HSE06 gives In on Hf's site next to La on Hf's site in monoclinic HfO2 [P21/c] (charge -1, spin 1/2, about C1 symmetry, nucleus: Hf with 7 O at 2.05 to 2.21 Å, 2.18 Å from the atom with the most spin) (remark: this charge is never the stable one; the isotropic part lacks core polarization) a principal ¹⁷⁷Hf hyperfine value (smallest in size) of -8.33 MHz, a principal ¹⁷⁷Hf hyperfine value (middle in size) of -8.77 MHz and a principal ¹⁷⁷Hf hyperfine value (largest in size) of -9.89 MHz.
HSE06 predicts that a nearest-neighbor V$_\text{O}$–Sr$_\text{Hf}$ pair in ZrHfO$_4$ [Pc] (polar orthorhombic phase, Hf and Zr in alternate (001) planes, charge -1, spin 1/2, on the O site with 2 Hf and 1 Zr at a mean 2.11 Å, about C1 symmetry, nucleus: Hf with 6 O at 2.03 to 2.22 Å, 3.59 Å from the atom with the most spin) (remark: the isotropic part lacks core polarization) has a principal ¹⁷⁷Hf hyperfine value (smallest in size) of 58.5 MHz, a principal ¹⁷⁷Hf hyperfine value (middle in size) of 61.4 MHz and a principal ¹⁷⁷Hf hyperfine value (largest in size) of 87.2 MHz.